Calculated properties

a free-standing (001) film of 6 cation layers cut from monoclinic (P21/c) ZrO2, 2×1 cell, bare, doped with 2 Dy for Zr and 1 O vacancy per 54 Å² cell, dopants in the outermost cation layer; r2SCAN+rVV10 (remark: this method missed its lab check; includes the doped film's leaving its phase with the dopants in the middle); energy change on moving Dy from the film's middle to the site, negative if favorable: -0.215 eV per Dy